Calculations on an O atom (bonded to 1 In and 2 Ga; 3.96 Å from the defect) at an O vacancy holding one H (charge -1; as H on metal; the missing O was bonded to 4 In; nearest metals In at 2.0 Å, In at 2.1 Å, In at 2.2 Å, In at 2.8 Å and Ga at 3.3 Å) in amorphous oxide of In and Ga in the atomic ratio 1:2 with HSE06 on r2SCAN geometries (remark: such values missed their lab check; a learned potential made the glass; metals trap two of the electrons, and in HSE06 such forms are almost never as stable as charge +1) yield a NQCC C_Q for ¹⁷O of 6.17 MHz. Calculations on tetrakis(dimethylamido)hafnium adsorbed on a full inhibitor layer of acetylacetone (enol) (bound by Hacac + OH* → C5H7O2* + H2O; 3.6 per nm²), less one molecule per cell, on a-Al2O3 (7.2 OH/nm²) (in-plane cell area 1.11 nm²) with transition-state theory on HSE06-D3(BJ)//r2SCAN+rVV10 (remark: not checked against measurements; one patch of a glass that a learned potential made; the slab has a lower form; with estimated vibrations) yield an Arrhenius parameter E_a of molecular desorption at 250 °C of 0.67 eV, a lg(k_des/s⁻¹), molecular desorption, T = 150 °C of 11.1 and a lg(k_des/s⁻¹), molecular desorption, T = 250 °C of 12.6. Calculations on the reaction O-H* + RuCpEt(CO)2 → O-RuEt(CO)2* + CpH (RuCpEt(CO)2 = dicarbonyl(cyclopentadienyl)(ethyl)ruthenium) on hydroxylated m-ZrO2(-111) with 4.5 bridging OH/nm² (in-plane cell area 1.33 nm²) with optB88-vdW//r2SCAN+rVV10 (remark: not checked against measurements) yield a reaction energy before product desorption, relative to the separated reactants of 0.04 eV, a reaction energy from the separated reactants to the separated products of 0.96 eV, a reaction energy from the separated reactants to the separated products, with the surface annealed of 0.41 eV and a ΔE_des (gaseous product) of 0.92 eV. Calculations on the reaction SiBr* + H* → HBr* + Si* on Si/Ti-terminated C54-TiSi2(131) (axes a < b < c) with harmonic transition-state theory on RPBE//rev-vdW-DF2 (remark: a lower minimum lies just before the saddle; the saddle is mainly another motion than the bond's breaking) yield a base-10 logarithm of the per-site forward rate constant in s⁻¹ at 200 °C and unit coverages of 7.4, a base-10 logarithm of the per-site forward rate constant in s⁻¹ at 300 °C and unit coverages of 8.6 and a base-10 logarithm of the per-site forward rate constant in s⁻¹ at 400 °C and unit coverages of 9.5. Calculations on the gas-phase reaction Al(dmp)3 → Al(dmp)2 + dmp (dmp: 3-dimethylaminopropyl) with ωB97M(2)//PBE0-D3(BJ) (remark: not checked against measurements) yield an enthalpy of bond dissociation at 298 K of 342.4 kJ/mol. With B2GP-PLYP-D3(BJ)//ωB97X-D3(BJ), we obtain for gaseous Co(EtCp)2 (name: bis(ethylcyclopentadienyl)cobalt) (remark: not checked against measurements) an electron affinity (vertical) of 0.43 eV, an adiabatic electron affinity EA_ad of 0.78 eV and a vertical detachment energy (VDE) of the anion of 1.35 eV. With harmonic transition-state theory on optB88-vdW//rev-vdW-DF2, we obtain for the reaction HCOOH* → HCO* + OH* on Ru(0001) precovered with 1.3 (EtCp) per nm² (slab cell with a surface area of 1.59 nm²) (remark: the same calculation in rev-vdW-DF2 missed its lab check on clean surfaces' barriers; any barrier to entering the layer is left out) a log₁₀ of the reaction probability per gas-surface collision at 300 °C, without blocking by the layer of 0.0. With transition-state theory on HSE06-D3(BJ)//r2SCAN+rVV10, we obtain for the reaction [C6H5S]* + MoCl5 → Cl* + [C6H5S]MoCl4 at a full inhibitor layer of benzenethiol (bound by PhSH + NH2* → C6H5S* + NH3; 3.4 per nm²), less one molecule per cell, on amorphous Si3N4 with 4.3 NH2 and 4.3 NH per nm² (1.16 nm² cell, gas at 10 Pa) (remark: not checked against measurements; from a constrained structure, not a true saddle; its edge-sharing tetrahedra may be unusually reactive; one patch of a glass that a learned potential made; the slab has a lower form; with estimated vibrations) a lg(k/s⁻¹) for the reaction starting from the adsorbed state, 400 °C of -3.8. With rev-vdW-DF2//r2SCAN+rVV10, we obtain for the reaction MoCl5 → MoCl4* + Cl* at a full inhibitor layer of butylphosphonic acid (bound by BuPO3H2 + OH* → PC4H10O3* + H2O; 1.4 per nm²), less one molecule per cell, on amorphous WO3 with 4.1 OH per nm² (a model of tungsten's native oxide) (1.46 nm² cell) (remark: not checked against measurements; an unconfirmed saddle; one patch of a glass that a learned potential made) a ΔE_TS (vs. separated reactants) of -0.77 eV, an activation barrier from the adsorbed state of 0.02 eV and a shift of the transition-state energy by the inhibitor, inhibited less uninhibited surface, each at its best site of -0.22 eV. With PBEsol ΔSCF on r2SCAN+rVV10 geometries, we obtain for an S atom (bonded to H and C, and to Ni of the surface) of intact adsorbed MeSH on bare (110) face of NiAl (surface coverage 1.08 nm⁻²) (remark: not checked against measurements) a core-level S 2p3/2 binding-energy shift (relative to S bonded to H and C in gaseous MeSH, after adding the adsorbate-free surface's work function) of -0.94 eV. With r2SCAN+rVV10, we obtain for Ga/1T-HfSe2 monolayer with one upper-face Se monovacancy (one Ga atom, no substrate) (deposited from above, final relaxed position) (remark: the spin state depends on the k-mesh) a Ga magnetic moment (Hirshfeld) of 0.47 μB and a total magnetic moment of 3 μB. Calculations on the gas-phase dissociative electron attachment e⁻ + BMe2 → BMe + CH3⁻ with PBE0-D3(BJ)//ωB97X-D3(BJ) (remark: not checked against measurements) yield a 0 K thermochemical threshold energy of 3.52 eV.